DFT results

Pd15AgSn4 (space group P4/mmm) | r²SCAN | shear modulus 42 GPa | Young's modulus 117 GPa
MgAl5 (space group P6/mmm) | r²SCAN+rVV10 | formation energy 0.14 eV per atom
TlPt2Se3 (space group P-3m1) | r²SCAN+rVV10 | formation energy -0.50 eV per atom
LiNbO3-type zinc tin trioxide | an optimally tuned hybrid with spin-orbit coupling | computed band gap 3.73 eV [measured: band gap = 3.4 eV]
Dy2Rh6B (space group Fm-3m), (1 1 0) face | r²SCAN | work function 4.03 eV
SrSnGeO5 (space group P-1) | HSE06 | computed band gap 4.42 eV
MnRu4Ga3 (space group I4/mmm), (1 1 4) face | RPBE | adsorption energy of whole N2 in RPBE -0.47 eV
full-Heusler Ni2ZrGa | r²SCAN | mean energy of a set of vacancies -0.14 eV
stannite copper magnesium tin sulfide | HSE06 | computed least direct gap 1.51 eV | computed band gap with spin-orbit coupling 1.50 eV [measured: band gap = 1.6 eV]
shortite Na2Ca2(CO3)3, (0 1 0) face | r²SCAN+rVV10 (remark: a learned potential puts a cut that couldn't be used 0.07 J/m² lower) | semilocal electron affinity 0.22 eV | semilocal ionisation energy 5.55 eV
La8MgGa7O24 (space group P-1) | PBEsol | net magnetic moment 0.00 μB per atom
NaRhBi (space group P4/nmm) | r²SCAN | net magnetic moment 0.00 μB per atom